Calculated properties

Task: estimate the DFT-r2SCAN result for Y$_{4}$MgRh intermetallic in F-43m.
Answer: compression modulus 55 GPa

Q: What does r2SCAN shifted to the HSE06 gap with spin–orbit coupling give for RbLiTeCl6 in P312?
A: The RI (long-wavelength limit) is 1.92, the ε$_{∞}$ is 3.70, the 589 nm refractive index is 2.03, the optical anisotropy Δn in the long-wavelength limit is 0.022, the birefringence Δn at 589 nm is 0.031 and the ν$_{d}$ is 11.

Q: What does DFT-r2SCAN give for K$_{3}$NaV$_{2}$O$_{7}$ (potassium sodium vanadium oxide) in C2/m?
A: The number of 3p electrons per potassium atom in filled states is 6.0, the occupied K 3p band centre relative to the VBM is -11.39 eV, the number of 3d electrons per vanadium atom in filled states is 3.0, the occupied V 3d band centre relative to the VBM is -2.71 eV, the number of 2p electrons per oxygen atom in filled states is 4.9 and the occupied O 2p band centre relative to the VBM is -1.66 eV.

Q: What does r2SCAN+rVV10 give for Sr2Pd4AuBi3 in P-4m2?
A: The electronic DOS at the Fermi energy is 0.43 per eV per atom.

Q: What does DFT-HSE06 give for Rb$_{2}$Cd$_{3}$SnP$_{4}$ (rubidium cadmium tin phosphide) in Cm?
A: The calculated bandgap energy is 0.12 eV.

Q: What does r2SCAN+rVV10 give for C8H20NiO4P2S4 in P21/c?
A: The conduction-band density-of-states effective mass is 20 mₑ, the N$_{c}$ at 300 K is 2.2e+21 cm⁻³, the energy distance from the lowest conduction band to the next is 0.00 eV, the effective mass (holes) is 27 mₑ, the hole density-of-states effective mass is 12 mₑ and the valence-band effective DOS at 300 K is 1.1e+21 cm⁻³.

Task: estimate the r2SCAN+rVV10 result for Rb2Tl2CdBr6 in C2/m.
Answer: V$_{zz}$ at the Rb nucleus 2.47 ×10²¹ V/m², η$_{Q}$(Rb) 0.91, absolute value of the nuclear quadrupole coupling constant of rubidium 7.98 MHz, highest ν$_{NQR}$(Rb) 4.51 MHz, V$_{zz}$ at the Tl nucleus 4.73 ×10²¹ V/m² and η$_{Q}$(Tl) 0.48

Task: estimate the DFT-r2SCAN result for VPd$_{6}$Pt$_{2}$ intermetallic in Fmmm.
Answer: electronic DOS at the Fermi energy 0.98 per eV per atom